Simulation summary

According to r²SCAN, MnTlAl₂ (I4/mmm, #139) (remark: not the ground state) has a V/N of 18.0 Å^3/atom.

At the MACE-MPA-0 (machine-learned potential) level, GeN₃Cl (P2₁/m, #11) (remark: doubtful: it relaxed to a cell whose proportions differ from the given one's by over 8%) shows a V/N of 19.6 Å^3/atom.

According to PET-MAD-S 1.6 (machine-learned potential), ordered Cd₀.₅Hg₀.₅S (R3m, #160) has a V/N of 25.8 Å^3/atom.

According to GGA-PBEsol, Sr3Li (Pm-3m) has a V/N of 45.2 Å^3/atom.